According to r²SCAN+rVV10, HfGeSe [P4/nmm] has a shear modulus of 82 GPa and a Young's modulus of 200 GPa.
At the HSE06, as a correction to r²SCAN+rVV10 level, the (0001) surface of Lu2Sc2O4(OH)2Se [R-3m] shows an ionisation energy by HSE06 at the most stable face of 1.68 eV and an electron affinity by HSE06 of -0.74 eV.
According to r²SCAN, TaMo2N4 [P6_3/mmc, No. 194] has a net moment of 0.0 μB per atom.
At the r²SCAN level, HfGe(210) [Pnma, No. 62] shows a surface energy of 1.2 J/m².